Simulation summary

Hf3Si3N8 (R3) | r²SCAN+rVV10 | conduction-band effective mass 1.06 m0
SrAl2ZrO6 (R32) | DFT-r2SCAN | conduction-band effective mass 1.42 m0